{"compound": "Hg2AgBSe4", "space_group": "I-4", "method": "HSE06+D3", "magnetization M [μB/atom]": 0.00}
{"compound": "Al2GeTe2", "space_group": "P3m1", "method": "r2SCAN+rVV10", "magnetization M [μB/atom]": 0.00}
{"compound": "ordered Na0.5Li0.5ZnAs", "space_group": "I-42d", "method": "r2SCAN", "magnetization M [μB/atom]": 0.00}
{"compound": "Ag2Pt3Ni2", "space_group": "I4/mmm", "method": "r2SCAN", "remark": "the magnetic order is undecided", "magnetization M [μB/atom]": 0.00}
{"compound": "Pd7Mn6Ge5", "space_group": "Imm2", "method": "r2SCAN", "magnetization M [μB/atom]": 1.33}
{"compound": "La6Ge2RuS14", "space_group": "P3", "method": "r2SCANh", "magnetization M [μB/atom]": 0.00}
{"compound": "Th5LaCs2O11N", "space_group": "Pm", "method": "HSE06", "magnetization M [μB/atom]": 0.00}
{"compound": "CaMg2AsP", "space_group": "Pnma", "method": "r2SCAN", "magnetization M [μB/atom]": 0.00}